Simulation summary

formula & space group & theory & remark & ΔH_mix relative to VFeSb (F-43m) and VFeBi (F-43m) [meV/atom] \\
\hline
BiFe4V4Sb3 & P-43m & LDA & doubtful: it includes the strain energy of another functional's geometry & 3.445 \\